Computed values

Compound & Symmetry & Case & Theory & Remark & Result \\
\hline
gaseous MoCl5(NCO) & - & name: pentachloro(isocyanato)molybdenum & binary-encounter-Bethe (BEB) theory on Hartree-Fock orbitals with an ωB97M-V threshold & not checked against measurements & electron collisional ionisation rate coefficient in a Maxwellian plasma with kT_e = 2 eV 2.6e-16 m³/s \\
HfO$_{2}$($\bar{1}$11) (monoclinic, clean surface) & - & band of the antisymmetric deformation of CH3 bonded to Si (mixed with the umbrella of CH3 bonded to N; 4 modes per cell) at the reacting site after the step SiMe2(NMe2)2 → SiMe2(NMe2)* + NMe2*, lateral cell size 1.3 nm² & r2SCAN+rVV10 & such values missed their lab check in r2SCAN+rVV10; the product may have lower forms & intensity-weighted harmonic frequency ΣI_iω_i/ΣI_i 1442 cm-1; harmonic wavenumber after deuteration (H → D) 1040 cm-1 \\
zircon-type HfSiO$_{4}$ & - & fluorine–phosphorus complex (F$_\text{O}$–P$_\text{Si}$), charge -4, C1 symmetry, local vibrational mode: the highest of 3, mainly a stretch of O-P, in a phonon gap & r2SCAN & its lab check passed, but had no case like this & harmonic wavenumber 780 cm-1; harmonic vibrational frequency with ¹⁸O substituted for ¹⁶O at an O site 1.67 Å from the defect P atom 765 cm-1 \\
Ir(CH3NC(CH3)NCH2)(CO)2 adsorbed on Ir(111) precovered with 6.2 CN per nm² & - & 1.61 nm² cell & rev-vdW-DF2 & the layer rearranges into a higher form than its reference, and a lower one may exist; the search may have missed a lower arrangement of the layer & net QTAIM charge on the adsorbate 0.61 e; ΔWF on adsorption -0.48 eV; highest adsorbate normal-mode frequency (harmonic approximation) 3070 cm-1 \\
gaseous SiF(OEt) & - & name: ethoxofluorosilicon & binary-encounter-Bethe (BEB) theory on Hartree-Fock orbitals with an ωB97M-V threshold & this method missed its lab check & maximum of the total ionization cross section σ$_{ion}$(E) for electron collisions 10.1 Å² \\
Er-doped monoclinic Hf$_{0.5}$Zr$_{0.5}$O$_{2}$ (P21/c) with Er on 6.25% of cation sites and charge-compensating vacancies on 1.56% of O sites & - & in-plane lattice fixed to the polar phase's (111) plane at 0% biaxial strain, most stable orientation of this phase, one Hf$_{15}$Zr$_{15}$Er$_{2}$O$_{63}$ special quasirandom structure & r2SCAN & not checked against measurements; the monoclinic phase is strongly distorted & relative energy with respect to the ferroelectric Pca2_1 film 26.7 meV per formula unit \\
InSb (F-43m) with C on 6.25% of the Sb sites (9.0×10²⁰ cm⁻³) & - & periodic array of neutral dopants, at the undoped r2SCAN+rVV10 lattice, no spin-orbit coupling & LAK on r2SCAN geometries & not checked against measurements; the doped cell's gap is inverted & doping-induced valence band edge shift (aligned at the host cores) 0.027 eV; spectral weight P$_{Km}$(k) of the valence band edge state 93 %; C contribution to the valence band maximum 2.5 %; CBM shift upon doping, with host-core alignment -0.342 eV; unfolded spectral weight of the conduction band minimum 87 %; projection of the CBM state onto C 4.2 % \\
cubic Au & Fm$\bar{3}$m & isolated 1.19 nm thick (111) slab, 5 layers of atoms, upper face decorated with ordered nitrogen adatoms (6.8 nm⁻²), J ∥ [1$\bar{2}$1], T = 300 K & r2SCAN & not checked against measurements; the adsorbed layer is unstable against desorbing as molecules & ballistic conductance normalised to width 8.85 G₀/nm; area-normalized ballistic conductance 0.575 ×10¹⁵ S/m²; ballistic G/A as a fraction of the bulk value 0.665; σ/σ$_{bulk}$ in the constant relaxation time approximation with τ = τ$_{bulk}$ 0.395; ballistic conductance relative to the clean film along the same crystal direction 0.667 \\
HfZrO4 & Pc & C on O's site next to a vacancy of O, polar orthorhombic phase, Hf and Zr in alternate (001) planes, charge +3, at a 3-fold site of O, C1 symmetry, atom: the defect's C, with 1 O, 2 Hf and 1 Zr as neighbours & r2SCAN & - & largest wavenumber from the one-atom partial Hessian (rest of the lattice frozen) 853 cm-1; second-highest vibrational wavenumber from the single-atom partial Hessian (all other atoms frozen) 532 cm-1; Einstein wavenumber along the softest principal axis (all other atoms fixed) 383 cm-1 \\
rhombohedral Bi$_{2}$Se$_{3}$ & R$\bar{3}$m & lead dopant on a bismuth site (Pb$_\text{Bi}$), μ$_{i}$ = μ$_{i}$(pure element) for every species & r2SCAN+rVV10 with HSE06 band edges & not checked against measurements & defect formation energy at mid-gap -0.03 eV; defect charge state q (E$_{F}$ at midgap) -1 e \\
vapor-phase conversion of SnH$_{2}$Cl$_{2}$ and BH$_{3}$ into SnH$_{3}$Cl and BH$_{2}$Cl by exchange of ligands & - & - & ωB97X-D3(BJ) & - & d(Sn–H) of the new bond in the first product 1.70 Å; MBO of the newly formed Sn–H bond in product 1 0.94; Hirshfeld charge q(Sn) in the first product 0.45 e \\
bixbyite In2O3 & Ia-3 & F on O's site next to a vacancy of In, on the In site with 6 O neighbours at a mean 2.19 Å, net spin 2 μB at charge +2 and 1 μB at charge +1 & r2SCAN + one-dimensional multiphonon theory with HSE06 coupling & the same atoms are lower as another defect; one charge would lose its carrier to a band; the host also self-traps holes; the repulsion is overstated; such values missed their lab check badly, and real capture can be far faster & hole-capture cross section of the +1 charge state at 300 K, direct multiphonon process 8.9e-24 cm² \\
Br/Ge(100)-(2×1) with Br-Ge-Ge-Br dimers & - & etch step (*Ge)GeBr3 + HCl(g) → *GeH + GeBr3Cl(g) (HCl breaking the last Ge-Ge back bond; once the site has reacted with 2 Br2), periodic slab with a lateral area of 1.28 nm² & r2SCAN+rVV10 & includes the strain of a crowded layer; other bonds change too; the saddle covers only a later part of the step & Ge-Cl distance at the transition state (a bond that the reaction forms) 2.64 Å; Ge-H distance at the transition state (a bond that the reaction forms) 1.80 Å; chlorine–hydrogen separation in the transition state for the bond that breaks 1.57 Å; TS bond distance of the Ge–Ge bond cleaved in the reaction 5.36 Å; TS imaginary frequency (lower bound) 423 cm-1 \\
alpha-quartz SiO$_{2}$ & P3$_{2}$21 & gallium–tin complex (Ga$_\text{Si}$–Sn$_\text{Si}$), charge 0, spin 1/2, about C1 symmetry, nucleus: O with 1 Ga at 1.98 Å and 1 Sn at 2.00 Å, with the most spin & r2SCAN on HSE06 geometries & - & e²qQ/h for ¹⁷O -11.2 MHz; site spin magnetisation (Voronoi-cell integration) 0.790 electrons \\
SiH$_{2}$I$_{2}$* → SiH$_{2}$I* + I* on Si-terminated C54-TiSi$_{2}$(111) with preadsorbed CH$_{3}$CH(CH$_{3}$)O at 4.4 nm⁻² & - & simulation cell of 1.36 nm² in the surface plane & harmonic transition-state theory on r2SCAN+rVV10//rev-vdW-DF2 & the same calculation in rev-vdW-DF2 missed its lab check on clean surfaces' barriers; the layer has a lower arrangement that the search missed; the surface itself rearranges; counts from the reactant's rearranged layer; the top may be too high, as its layer is in a higher form than the reactant's; the search may have missed a lower arrangement of the layer; getting through the layer probably has a higher barrier; no saddle, and the path may rise further & log10 of the reactive uptake coefficient at 300 °C, excluding site blocking by the layer -13.7 \\
RuF$_{2}$* → RuF* + F* on Al/Ru-terminated RuAl(110) & - & - & harmonic transition-state theory on rev-vdW-DF2 & this method missed its lab check on barriers & lg(k$_{fwd}$/s⁻¹) at 200 °C 7.0; lg(k$_{fwd}$/s⁻¹) at 300 °C 8.2; lg(k$_{fwd}$/s⁻¹) at 400 °C 9.0; log10 of the reverse rate coefficient in s⁻¹ per surface site at 300 °C, for unit coverages of the reacting species 5.5 \\
Si dangling bond (backed by three O) with added SH near the interface of nitrided SiO2 on Si(001) & - & 5.9 angstroms inside the SiO$_{2}$ (amorphous) from interface 1 & r2SCAN & one site in one model; shallow levels aren't counted; a lower structure may be missing & charge state stable for all Fermi levels in the Si band gap 0.00 e \\
the reaction CHCHCHCHCCHCH* → CHCHCCHCHCHC* + H* on Ni/Si-terminated NiSi(010) (axes b < a < c) & - & - & RPBE//rev-vdW-DF2 & not checked against measurements; the surface itself rearranges & ΔE$_{rxn}$ (species adsorbed separately) -0.43 eV \\
amorphous Ga-Zn oxide (Ga:Zn = 5:1) & - & Ga atom (bonded to 4 O; 3.82 Å from the defect) at an O vacancy (charge +2; the missing O was bonded to 2 Ga and 1 Zn; nearest metals Ga at 2.0 Å, Ga at 2.1 Å, Zn at 2.5 Å, Ga at 3.6 Å and Zn at 3.7 Å) & r2SCAN & not checked against measurements; a learned potential made the glass; without the cell's charged background, about 0.2 eV higher per unit of positive charge; with the core hole its sign may differ & initial-state Ga 1s core-level binding energy shift relative to the Ga average in the defect-free film 0.51 eV; initial-state contribution to the Ga 1s binding energy shift, referenced to the same atom with no defect present 0.16 eV \\
reaction AlH(EtCp)* → AlH* + (EtCp)* on Al-terminated Ni2Al3(10-11) & - & - & rev-vdW-DF2 & this method puts whole depositions too far uphill & ΔE$_{rxn}$ (species adsorbed separately) -0.77 eV \\
a-InGaZnO$_{4}$ at a low density of 5.53 g/cm³ & - & O atom (bonded to 3 Ga; 3.15 Å from the defect) at an O vacancy with one H 4.3 Å away (charge +1; as H on metal; the missing O was bonded to 3 Ga and 1 Zn; the metals nearest to the vacant site are Ga at 2.1 Å, Zn at 2.2 Å, Ga at 2.4 Å, Ga at 2.5 Å and Ga at 3.1 Å) & LAK on r2SCAN geometries & such values missed their lab check; a learned potential made the glass; the structure isn't a minimum in HSE06 & NQCC C_Q for ¹⁷O 5.13 MHz \\
clean (110) surface of GaAs & - & surface As atom (bonded to H and 3 Ga; 0.4 Å below the adsorbate-free surface's top heavy atom) beside the adsorbed product of the step H2O → OH* + H* (H2O dissociates at a bond to H), surface concentration Γ = 0.74 nm⁻² & HSE06 ΔSCF on r2SCAN+rVV10 geometries & its lab check passed, but had no case like this; its calibration, in a metal, may not carry over; the product may have lower forms & As 3d5/2 core-level binding energy (CLBE, from the surface's pre-adsorption vacuum level, aligned to one measured peak) 46.33 eV \\
In-Ga-Zn oxide (amorphous, 5:1:6 metal atomic ratio) & - & O atom (bonded to 1 In and 3 Zn at 1.95 to 2.14 Å), defect-free quenched configuration #5 & LAK on r2SCAN geometries & such values missed their lab check; a learned potential made the glass & NQCC C_Q for ¹⁷O -1.73 MHz \\
fluorinated monoclinic ZrO$_{2}$(001) surface bearing 7.5 bridging F/nm², after 1.9 O/nm² were each substituted by 2 F & - & reaction O(surface) + 2 HF(g) → 2 F(surface) + H2O(g), lateral cell area of 1.07 nm² & r2SCAN+rVV10 & not checked against measurements; a rebuilt layer, which a real surface needn't reach & avg. reaction energy, zero to current coverage -1.82 eV; mean differential reaction energy over the coverage step from 0.9 per nm² to this coverage -1.77 eV \\